DFT results

DD-PBE0 on HSE06 geometries predicts that the nickel interstitial in wurtzite gallium nitride (charge +2, spin 1, about C3v symmetry, nucleus: Ga with 4 N at 1.93 to 2.01 Å, 3.93 Å from the atom with the most spin, mean of 3 alike) (remark: the isotropic part lacks core polarization) has a ⁶⁹Ga isotropic hyperfine coupling of 7.25 MHz and a ⁶⁹Ga anisotropic hyperfine parameter b (A∥ = a + 2b) of 1.70 MHz.
r2SCAN on HSE06 geometries gives nitrogen substituting for oxygen in β-gallium oxide (charge +2, spin 1/2, on the O site with 3 Ga at a mean 1.91 Å, about C1 symmetry, nucleus: Ga with 5 O at 1.92 to 2.09 Å and 1 N at 2.10 Å, 2.1 Å from the atom with the most spin) (remark: the isotropic part lacks core polarization; in a test radical the isotropic part was over 25% off the all-electron value) a ⁶⁹Ga isotropic hyperfine coupling of -63.0 MHz and a ⁶⁹Ga anisotropic hyperfine parameter b (A∥ = a + 2b) of 1.59 MHz.